Computed values

americium(II) iodide (P2₁/c, #14), (001) slab, 15.2 Å film / HSE06 (remark: doubtful: it includes the strain energy of another functional's geometry) / surface energy per unit area: 0.26 J/m²
Zn₂Ir₂B (P4/mbm, #127), (100) slab, 8.5 Å film / r2SCAN+SOC (remark: doubtful: it includes the strain energy of another functional's geometry) / surface energy per unit area: 2.46 J/m²